crystal & symmetry & case & theory & remark & result \\
\hline
LiGaSTe & Cc & - & RS-DDH & - & calculated E_g^dir 3.276 eV \\
Ga2SeTe2 & R-3m & - & optPBE-vdW & without LO-TO splitting & top zone-centre optical mode 160 cm-1 \\
Ti3Au & P4/mmm & biaxially strained by -1% in the (001) plane & EAM (force field) & doubtful: it relaxed to a cell whose proportions differ from the given one's by over 8% & lowest optical-branch frequency at the BZ center (negative for an imaginary mode) 76.94 cm-1 \\
damiaoite (PtIn2) & - & biaxially strained by +2.4% in the (111) plane & PET-OMAD-S (machine-learned potential) & - & energy difference ΔE with respect to the unstrained lattice 9.321 meV atom⁻¹; average in-plane normal stress (+ tensile, − compressive) 2.842 GPa \\
Cs2AgGaF6 & Fm-3m & - & PET-MAD-S 1.6 (machine-learned potential) & - & formation energy -2.71 eV atom⁻¹ \\
Sc2InAlGa2N6 & Pm & - & evGW0@r²SCAN & - & calculated energy gap 2.18 eV \\
NaCuHgGeSSe3 & P1 & lattice fixed to that of NaCuHgSnSSe3 & GGA-PBEsol & - & lowest optical-branch frequency at the BZ center (negative for an imaginary mode) 33.60 cm-1 \\
Ca4SiGeO8 & F222 & - & MACE-MPA-0 (machine-learned potential) & - & isotropic shear modulus μ (Hill approximation) 45.13 GPa; Hill Young's modulus E_H 116.7 GPa; maximum phonon frequency at Γ (simulation cell) 860.2 cm-1; isotropic Poisson ratio (VRH) 0.293; longitudinal acoustic velocity (polycrystalline average) 6.861 km/s; transverse elastic wave velocity in the polycrystal 3.709 km/s \\
TaPdGe & P6_3mc & - & MS2 & - & V/N 15.6 Å^3/atom \\
ScZrRuFe & F-43m & - & HSE & - & incompressibility 162 GPa \\
Cu2GaBTe4 & I-4 & - & GGA-PBEsol & - & lowest optical-branch frequency at the BZ center (negative for an imaginary mode) 59.20 cm-1 \\
Mn2FeSi & F-43m & lattice fixed to that of Mn2FeGe & GGA-PBEsol & doubtful; without LO-TO splitting & top zone-centre optical mode 329 cm-1 \\